First-principles data

Formula, Symmetry, Method, Theoretical band gap E_g [eV]
tetragonal Al1 Ga2 N4 Y1, I-4, HSE06@PBE, 3.21